According to LDA, a (010)-cut slab of Hf2TiIrO8 (thickness ≈ 10 Å, indexed as {110} in the underlying tetragonal cell) (remark: doubtful) has a work function Φ of 5.91 eV.